With DFT-r2SCAN, we obtain for orthorhombic ordered TlAuSe1.5S0.5 (space group Amm2, orthorhombic) (-1.2% [010] uniaxial strain) a density of states within about 0.2 eV of the Fermi level of 0.050 states/eV per atom, an energy relative to the unstrained cell of 0.350 meV/atom and a uniaxial stress, positive in tension of -0.337 GPa.
With DFT-HSE06, we obtain for hexagonal Mg2LaCdP3 (space group P6_3/mmc, hexagonal) (remark: without LO-TO splitting) a highest zone-center phonon frequency of 413 cm⁻¹.